Computed values

| Compound | Symmetry | System | Functional | Remark | Result |
|---|---|---|---|---|---|
| C | Fd-3m | W on C's site, charge -1, 1 unpaired electron | DFT (r2SCAN) | rough, as its electronic state depends on the k-points; the force constants are rough | on-site spring constant k_min of tungsten in the most compliant direction 48.2 eV/Å²; on-site IFC of W (intermediate axis) 49.5 eV/Å²; W self-force constant along the stiffest principal axis 57.9 eV/Å² |
| zinc-blende InAs | F-43m | W on In's site, charge +1, 2 unpaired electrons | DFT (PBEsol) | the host's gap nearly or wholly closes in this functional | isotropic on-site force constant of W 16.5 eV/Å² |